- Al4GaP3Se3 (Pmm2): PBEsol hole effective mass (harmonic mean over directions) 0.712 m₀, Hill shear modulus 31.29 GPa, isotropic Young's modulus in the Voigt–Reuss–Hill (VRH) scheme 79.30 GPa, maximum zone-centre phonon frequency ω_max of the modelled cell 451.5 cm^-1, mixing enthalpy with respect to Pmm2 Ga5P3Se3 and Pmm2 Al5P3Se3 -8.608 meV atom⁻¹, polycrystalline Poisson's ratio ν (Hill average) 0.267
- BaCa2O3 (Immm): HLE17 (remark: doubtful) hole effective mass (harmonic mean over directions) 1.044 m₀
- cesium dichlorobromide (R-3m): TASK hole effective mass (harmonic mean over directions) 2.286 m₀
- barium magnesium hafnium selenide (BaMgHfSe4) (P4/nbm): PBEsol hole effective mass (harmonic mean over directions) 0.845 m₀, Hill shear modulus 12.11 GPa, isotropic Young's modulus in the Voigt–Reuss–Hill (VRH) scheme 31.38 GPa, elastic constant C11 48.95 GPa, elastic constant C12 8.94 GPa
- BaGeHIn (P3m1): WC (remark: doubtful: the gap is so narrow that the bands may be inverted) hole effective mass (harmonic mean over directions) 0.154 m₀
- Be2Se3TeZn2 (R3m): PBEsol hole effective mass (harmonic mean over directions) 0.287 m₀, Hill shear modulus 33.43 GPa, isotropic Young's modulus in the Voigt–Reuss–Hill (VRH) scheme 85.62 GPa, elastic constant C11 111.3 GPa, elastic constant C12 40.04 GPa
- In3AlGaSb5 (Cm): r2SCAN hole effective mass (harmonic mean over directions) 0.068 m₀, maximum zone-centre phonon frequency ω_max of the modelled cell 302.2 cm^-1, mixing enthalpy with respect to Cm In3Ga2Sb5 and Cm In3Al2Sb5 0.442 meV atom⁻¹
- potassium thallium sulfide (KTlS) (P3m1): r2SCAN hole effective mass (harmonic mean over directions) 1.138 m₀
- Al4As4InSb (Imm2): LDA hole effective mass (harmonic mean over directions) 0.185 m₀
- H5I2N (Imm2): PBEsol+D3(BJ) hole effective mass (harmonic mean over directions) 0.992 m₀, Hill shear modulus 5.76 GPa, isotropic Young's modulus in the Voigt–Reuss–Hill (VRH) scheme 15.44 GPa, polycrystalline Poisson's ratio ν (Hill average) 0.340
- AlLi2S2Se2Tl (C2): r2SCAN+rVV10 hole effective mass (harmonic mean over directions) 1.425 m₀
- Ca3S2Se (P-3m1): r2SCAN hole effective mass (harmonic mean over directions) 0.535 m₀
- AlGaSSe2 (Cc): r2SCAN+D4 hole effective mass (harmonic mean over directions) 0.505 m₀
- indium aluminum antimonide (In4AlSb5) (R3m): r2SCAN hole effective mass (harmonic mean over directions) 0.058 m₀
- lithium manganese tin selenide (Li2MnSnSe4) (I-4): PBEsol+U+SOC hole effective mass (harmonic mean over directions) 0.561 m₀, largest single-site spin moment (m_max) 4.567 μ_B, largest magnitude of the atomic orbital moment μL 0.006 μ_B
- Be2BiLi2P (P4mm): r2SCAN hole effective mass (harmonic mean over directions) 0.242 m₀